Within DD-RSH-CAM, Li on Mg's site in MgHgCd2Se4 [I-42m] is found to have a transition level above valence band (+1/-1) of 0.76 eV and a transition level below conduction band (+1/-1) of 1.35 eV.